According to r2SCAN on r2SCAN+rVV10 geometries, a surface Pd atom (bonded to H and 9 Pd, and to Si of the adsorbate; 0.1 Å above the adsorbate-free surface's top heavy atom) beside reacted SiHCl3 (split into Cl3Si (on Pd) and H (on Pd)) on Pd(111) (clean surface) (adsorption density 0.95 nm⁻²) (remark: other products may be lower) has a Bader charge on Pd in the ground state of -0.09 e and a Bader charge on Pd in the core-hole state, including the charge of the hole of 0.15 e.
At the PBEsol ΔSCF on r2SCAN+rVV10 geometries level, a surface O atom (bonded to Si, and to W of the adsorbate; 0.1 Å below the adsorbate-free surface's top heavy atom; one of 2 alike) beside the adsorbed product of the step O-H* + O-WF5* → (O)2WF4* + HF (earlier: WF6 binds at O-H and loses F as HF) on low-cristobalite SiO₂ (101) facet terminated by single silanols at 4.9/nm² (adsorption density 0.61 nm⁻²) (remark: its lab check passed, but had no case like this; the product may have lower forms) shows an E_B(O 1s) (adsorbate-free surface E_vac = 0, calibrated to one experimental line) of 538.26 eV and a XPS chemical shift of O 1s from the substrate component of 0.32 eV.
At the r2SCAN ΔSCF level, Al at the Zr position next to Hf at the Zr position in baddeleyite (ZrO₂) (charge -1, atom: O with 1 Al at 1.86 Å, 1 Zr at 2.03 Å and 1 Hf at 2.14 Å, 1.9 Å from the defect) (remark: such values missed their lab check) shows an O 1s XPS chemical shift vs. the equivalent site in the defect-free crystal of -0.22 eV, an O 1s BE shift referenced to the mean over O sites in the pristine host of -0.44 eV, an initial-state O 1s binding-energy shift with respect to the corresponding site in the pristine crystal of -0.45 eV and a final-state contribution to the O 1s core-level shift relative to the same site in the perfect crystal of 0.23 eV.
At the r2SCAN molecular dynamics level, the N recoil in Si₂N₂O (sinoite phase, lattice parameters c < b < a, knock-on atom bound to 3 Si, supercell of 200 atoms at 0 K, launched in the [0.71 -0.33 1] direction, 32° from head-on toward a bonded neighbour, Si atom 1.4 Å ahead and 0.9 Å off the launch line) shows a peak displacement of the struck atom (29.7 eV recoil) of 6.18 Å.
According to r2SCAN+rVV10, layered hexagonal AlN co-doped with 8.33 cat% Mg and 8.33 cat% Hf, held flat (in-plane lattice fixed to that of wurtzite (0001) at +3% biaxial strain, one Al₄₀Mg₄Hf₄N₄₈ special quasirandom structure) has a crystal volume per cation-sublattice site of 19.98 Å3, a lattice parameter ratio c/a of 1.324 and a σ_∥ (mean in-plane stress, tensile positive) of -11.4 GPa.
At the rev-vdW-DF2 level, an ordered monolayer of the aminosilane C16H34F3NSi (O-H* + R-SiMe2(NMe2) → O-SiMe2R* + HNMe2, R = 12,12,12-trifluorododecyl) on hydroxyl-covered (0001) plane of α-phase Al₂O₃ with 15.3 × 10¹⁴ bridging OH groups per cm² (grafting density 2.04 molecules/nm², 2 per simulation cell) shows a N_gauche in the tails of 1 per cell, an avg. no. of bonds to substrate of 1 per molecule and a bond length ⟨r(Si_mol–O_surf)⟩ of 1.67 Å.
According to r2SCAN + Kubo-Greenwood on PBEsol geometries, Al randomly substituted for Ni in Ni₃Al intermetallic in Pm3̄m (orientational average without atomic motion, starting from ferromagnetic order, defects on 4% of nickel positions or 2.9 out of 100 sites in the crystal) (remark: the extrapolation to zero broadening is over 20% unsure; spin-orbit coupling, which is left out, would probably raise it; any ferromagnetism of this host is weak, and may not be real; this functional tends to overestimate metals' moments) has a residual resistivity ρ_↑ of the spin channel parallel to the initial magnetic moments of 26 μΩ·cm and a spin-resolved residual resistivity for spin opposite to the starting magnetization of 74 μΩ·cm.
At the r2SCAN+rVV10 level, a free-standing TiO₂(110) thin film (rutile, P42/mnm, 6 cation layers) (2x1 cell, bare film, Al-doped at 2 Ti sites with 1 O vacancy, cell area 38 Å², dopants in the 2nd cation layer) (remark: not checked against measurements; the k-mesh can miss a band edge) shows an E_vac − E_VBM at the surface closest to the dopants of 8.03 eV, an ionization energy (IE) on the side opposite the dopants of 7.52 eV, an E_EA at the dopant-side face of 5.83 eV, an electron affinity E_ea of the film face away from the dopants of 5.31 eV and a calculated VBM–CBM gap (counting any surface states) of 2.20 eV.
At the r²SCAN level, Sn at the Hf position next to a H interstitial defect in baddeleyite-type HfO₂ (total magnetic moment 1 μB for q = -2 and 0 μB for q = -3) (remark: one charge is never the lowest (negative U); the pair isn't bound at some charges; such values missed their lab check) shows an E_rel (q = -2, from the q = -3 geometry) of 1.17 eV, a Huang–Rhys factor in charge state -2, starting from the geometry of charge state -3 of 33, an accepting-mode phonon energy ħΩ for charge state -2, along the -2/-3 configuration coordinate of 30 meV, an E_rel (q = -3, from the q = -2 geometry) of 1.07 eV, a Huang–Rhys factor in charge state -3, starting from the geometry of charge state -2 of 32 and an accepting-mode phonon energy ħΩ for charge state -3, along the -2/-3 configuration coordinate of 28 meV.
According to r²SCAN, amorphous indium tantalum oxide (In:Ta = 5:1 in atomic ratio) with interstitial hydrogen (site-averaged value) (remark: a learned potential made the glass; not checked against measurements; leaves out levels buried in the valence band, so may be too shallow; some of its traps are shallow in r2SCAN, and may ionise in a larger cell) has a filled defect level E_d − E_CBM (Kohn-Sham), charge -1, as a hydroxyl beside two trapped electrons of -0.45 eV.
According to r2SCAN+rVV10//rev-vdW-DF2, IrCl3 adsorbed on Si-terminated IrSi(011) (axes b < a < c) precovered with 3.8 N(CH3)2 per nm² (A = 1.57 nm²) (remark: the same calculation in rev-vdW-DF2 missed its lab check on clean surfaces; the layer rearranges into a higher form than its reference, and a lower one may exist; an adsorbed state may be short-lived; it may split as it lands) has an adsorption energy ΔE_ads (exothermic negative) of -4.43 eV.
According to transition-state theory with Eckart tunneling on ωB97M-V//ωB97X-D3(BJ), the abstraction reaction (EtCp)Ir(CO)2 + CH₃ -> Ir(cyclo[C(CHCH₃)CHCHCHCH])(CO)₂ + CH₄ (gas phase) (remark: not checked against measurements) has a high-pressure-limit log₁₀(reaction efficiency per collision) at 100 °C of -8.8, a high-pressure-limit log₁₀(reaction efficiency per collision) at 200 °C of -8.0, a high-pressure-limit log₁₀(reaction efficiency per collision) at 300 °C of -7.4 and a high-pressure-limit log₁₀(reaction efficiency per collision) at 400 °C of -6.9.
At the ωB97X-D3(BJ) level, the encounter complex for gas-phase conversion of Rh(CH₃)F₅ and Al(CH₃)₃ into Rh(CH₃)₂F₄ and Al(CH₃)₂F by ligand exchange (S = 3/2) (remark: a species has a lower, rearranged form; a species is a high-lying quartet, not what would really form) shows a relative entropy at 298 K and 1 bar (vs. separated reactants) of -152.5 J/(mol K).
At the r2SCAN+rVV10 level, the etch step (*C)3CH + H(g) → (*C)2CH2 + *C• (H• breaking the C-C back bond) on H-saturated diamond(111) with every topmost C atom capped by one H (in-plane cell area of 0.88 nm²) shows a C-H distance at the transition state (a bond that the reaction forms) of 1.33 Å, a scissile C–C bond length in the transition-state geometry of 1.83 Å and a ν_imag(TS) (lower bound) of 1211 1/cm.
At the RPBE on rescaled r2SCAN geometries level, a freestanding 0.23 nm (0001) film of Ti in P6₃/mmc (1 monolayer, 300 K, transport along [11̄00]) (remark: not checked against measurements) shows a ballistic conductance per unit width at E − E_F = -0.2 eV of 4.96 G₀/nm, a ballistic conductance per unit width at E − E_F = -0.1 eV of 5.22 G₀/nm, a ballistic conductance per unit width at E − E_F = +0.1 eV of 5.08 G₀/nm and a ballistic conductance per unit width at E − E_F = +0.2 eV of 5.16 G₀/nm.
According to LDA on r2SCAN+rVV10 geometries, a free-standing (100) film of 6 cation layers cut from polar orthorhombic (Pca21) ZrO2 (polar axis c, 1×2 cell, bare, doped with 2 Sc for Zr and 1 O vacancy per 51 Å² cell, dopants in the outermost cation layer) (remark: not checked against measurements; the doped film is only metastable) has a solution energy of Sc taking up bixbyite Sc₂O₃ and giving off monoclinic ZrO₂ of -0.139 eV per Sc and a vacuum-level offset of the doped film minus that of the undoped film (dopant-side face relative to the opposite face) of -0.27 eV.